First-principles data

Q: What does PBEsol+DMFT give for half-Heusler ScRhTe?
A: The maximum long-time d-shell magnetic moment in the paramagnetic phase is 0.016 μ_B and the largest instantaneous d-shell moment m<sub>inst</sub> is 1.102 μ_B.

Q: What does PBEsol+DMFT give for Fe<sub>3</sub>Al<sub>2</sub>Sn (P-3m1, #164)?
A: The maximum long-time d-shell magnetic moment in the paramagnetic phase is 0.452 μ_B, the largest instantaneous d-shell moment m<sub>inst</sub> is 1.699 μ_B and the quasiparticle mass enhancement 1/Z is 1.575.

Task: estimate the PBEsol+DMFT result for InFeB<sub>2</sub>O<sub>6</sub> (R-3, #148) (-1% strain applied along the [11-20] axis) (remark: not the ground state).
Answer: maximum long-time d-shell magnetic moment in the paramagnetic phase 4.734 μ_B and largest instantaneous d-shell moment m<sub>inst</sub> 4.758 μ_B

Q: What does PBEsol+DMFT give for AgCuBr<sub>6</sub> (P312, #149)?
A: The maximum long-time d-shell magnetic moment in the paramagnetic phase is 0.009 μ_B, the largest instantaneous d-shell moment m<sub>inst</sub> is 0.265 μ_B and the quasiparticle mass enhancement 1/Z is 1.000.

Q: What does PBEsol+DMFT give for Nb<sub>2</sub>HfC<sub>3</sub> (Immm, #71)?
A: The maximum long-time d-shell magnetic moment in the paramagnetic phase is 0.000 μ_B, the largest instantaneous d-shell moment m<sub>inst</sub> is 1.650 μ_B and the quasiparticle mass enhancement 1/Z is 1.044.

Q: What does PBEsol+DMFT give for MnCu<sub>8</sub> (I4/mmm, #139) (in the unit cell of MnPt<sub>8</sub>)?
A: The maximum long-time d-shell magnetic moment in the paramagnetic phase is 3.905 μ_B and the largest instantaneous d-shell moment m<sub>inst</sub> is 3.975 μ_B.

Task: estimate the PBEsol+DMFT result for HfRuVN<sub>3</sub> (Imm2, #44) (in the unit cell of HfTiVN<sub>3</sub>).
Answer: maximum long-time d-shell magnetic moment in the paramagnetic phase 1.271 μ_B, largest instantaneous d-shell moment m<sub>inst</sub> 1.996 μ_B and quasiparticle mass enhancement 1/Z 2.409

Q: What does PBEsol+DMFT give for ordered BaRh<sub>2</sub>GaAs<sub>0.5</sub>P<sub>0.5</sub> (Amm2, #38)?
A: The maximum long-time d-shell magnetic moment in the paramagnetic phase is 0.000 μ_B, the largest instantaneous d-shell moment m<sub>inst</sub> is 1.172 μ_B and the quasiparticle mass enhancement 1/Z is 1.061.

Q: What does PBEsol+DMFT give for VWSe<sub>3</sub>Te (P3m1, #156)?
A: The maximum long-time d-shell magnetic moment in the paramagnetic phase is 0.678 μ_B, the largest instantaneous d-shell moment m<sub>inst</sub> is 1.946 μ_B and the quasiparticle mass enhancement 1/Z is 1.646.

Q: What does PBEsol+DMFT give for LuMn<sub>2</sub>Si<sub>2</sub> (I4/mmm, #139)?
A: The maximum long-time d-shell magnetic moment in the paramagnetic phase is 1.723 μ_B and the largest instantaneous d-shell moment m<sub>inst</sub> is 2.477 μ_B.

Q: What does PBEsol+DMFT give for Nb4CN (P-3m1)?
A: The maximum long-time d-shell magnetic moment in the paramagnetic phase is 0.085 μ_B, the largest instantaneous d-shell moment m<sub>inst</sub> is 1.684 μ_B and the quasiparticle mass enhancement 1/Z is 1.093.

Q: What does PBEsol+DMFT give for Ta<sub>5</sub>Cr (P4/mmm, #123)?
A: The maximum long-time d-shell magnetic moment in the paramagnetic phase is 0.486 μ_B, the largest instantaneous d-shell moment m<sub>inst</sub> is 1.967 μ_B and the quasiparticle mass enhancement 1/Z is 1.132.

Task: estimate the PBEsol+DMFT result for YNi<sub>2</sub>SiP (Fmm2, #42).
Answer: maximum long-time d-shell magnetic moment in the paramagnetic phase 0.037 μ_B, largest instantaneous d-shell moment m<sub>inst</sub> 0.972 μ_B and quasiparticle mass enhancement 1/Z 1.155

Q: What does PBEsol+DMFT give for Lu<sub>2</sub>CoNi<sub>3</sub> (R-3m, #166)?
A: The maximum long-time d-shell magnetic moment in the paramagnetic phase is 0.476 μ_B, the largest instantaneous d-shell moment m<sub>inst</sub> is 1.492 μ_B and the quasiparticle mass enhancement 1/Z is 1.566.

Q: What does PBEsol+DMFT give for Mg2NiO3 (Immm) (-1.5% uniaxial strain along [100])?
A: The maximum long-time d-shell magnetic moment in the paramagnetic phase is 1.881 μ_B and the largest instantaneous d-shell moment m<sub>inst</sub> is 1.910 μ_B.

Q: What does PBEsol+DMFT give for Mg2Cu3S4Te (R3m) (-3% uniaxial strain along [0001])?
A: The maximum long-time d-shell magnetic moment in the paramagnetic phase is 0.042 μ_B, the largest instantaneous d-shell moment m<sub>inst</sub> is 0.538 μ_B and the quasiparticle mass enhancement 1/Z is 1.030.

Q: What does PBEsol+DMFT give for Mg<sub>3</sub>Ir<sub>2</sub>RhIn<sub>3</sub> (P-62m, #189)?
A: The maximum long-time d-shell magnetic moment in the paramagnetic phase is 0.027 μ_B, the largest instantaneous d-shell moment m<sub>inst</sub> is 0.978 μ_B and the quasiparticle mass enhancement 1/Z is 1.009.

Q: What does PBEsol+DMFT give for LaNi2Ga2 (I4/mmm)?
A: The maximum long-time d-shell magnetic moment in the paramagnetic phase is 0.102 μ_B, the largest instantaneous d-shell moment m<sub>inst</sub> is 1.012 μ_B and the quasiparticle mass enhancement 1/Z is 1.196.

Task: estimate the PBEsol+DMFT result for La<sub>2</sub>NiGa (Amm2, #38).
Answer: maximum long-time d-shell magnetic moment in the paramagnetic phase 0.061 μ_B, largest instantaneous d-shell moment m<sub>inst</sub> 1.016 μ_B and quasiparticle mass enhancement 1/Z 1.076

Q: What does PBEsol+DMFT give for SrMn<sub>2</sub>Sb<sub>2</sub> (P-3m1, #164) (remark: not the ground state)?
A: The maximum long-time d-shell magnetic moment in the paramagnetic phase is 3.675 μ_B and the largest instantaneous d-shell moment m<sub>inst</sub> is 3.796 μ_B.

Task: estimate the PBEsol+DMFT result for MgHfPd<sub>2</sub> (Fm-3m, #225) (under biaxial strain of +3% in the (111) plane).
Answer: maximum long-time d-shell magnetic moment in the paramagnetic phase 0.019 μ_B, largest instantaneous d-shell moment m<sub>inst</sub> 0.711 μ_B and quasiparticle mass enhancement 1/Z 1.007

Task: estimate the PBEsol+DMFT result for NbMo<sub>2</sub>Al<sub>9</sub> (Fmmm, #69).
Answer: maximum long-time d-shell magnetic moment in the paramagnetic phase 0.262 μ_B, largest instantaneous d-shell moment m<sub>inst</sub> 1.741 μ_B and quasiparticle mass enhancement 1/Z 1.170

Task: estimate the PBEsol+DMFT result for Co5IrNi3 (P31m).
Answer: maximum long-time d-shell magnetic moment in the paramagnetic phase 0.882 μ_B, largest instantaneous d-shell moment m<sub>inst</sub> 1.661 μ_B and quasiparticle mass enhancement 1/Z 2.157

Task: estimate the PBEsol+DMFT result for Cd<sub>2</sub>MnI<sub>5</sub>Cl (Cm, #8).
Answer: maximum long-time d-shell magnetic moment in the paramagnetic phase 4.869 μ_B and largest instantaneous d-shell moment m<sub>inst</sub> 4.882 μ_B